CaZnSn in Pnma, (001) surface, 15.9 Å film
functional: DFT-HSE06
density of states within about 0.2 eV of the Fermi energy: 0.175 states/eV per atom

Cu1 Mg3 Si2 Y3 in P-62m
functional: optB88-vdW
density of states within about 0.2 eV of the Fermi energy: 0.303 states/eV per atom

Au1 V2 in C2/m, (001) slab, 17.7 Å slab
functional: GAM
density of states within about 0.2 eV of the Fermi energy: 1.084 states/eV per atom

Ir1 La2 Pd1 in Fm-3m, (110) slab, 10.1 Å slab
functional: DFT-PBEsol
remark: doubtful
density of states within about 0.2 eV of the Fermi energy: 0.602 states/eV per atom

C2 Ge7 Sn1 in I-4m2, (100) slab, 5.6 Å slab
functional: DFT-r2SCAN
remark: doubtful: the cells may differ in a second way, such as a distortion that only some of them made, so their differences needn't come from the stated change
density of states within about 0.2 eV of the Fermi energy: 0.346 states/eV per atom

Ir3 Mg1 Nb2 in P4/mmm, (101) slab, 11.3 Å slab
functional: DFT-HSE06
density of states within about 0.2 eV of the Fermi energy: 0.445 states/eV per atom

Cu1 La1 Zr1 in Cmcm, (001) slab, 7.4 Å slab
functional: DFT-HSE06
density of states within about 0.2 eV of the Fermi energy: 1.002 states/eV per atom

Cr1 Zn4 in I4/m
functional: DFT-r2SCAN
density of states within about 0.2 eV of the Fermi energy: 0.276 states/eV per atom
spin polarization near the Fermi level: -14.06 %
maximum local spin moment: 3.716 Bohr magnetons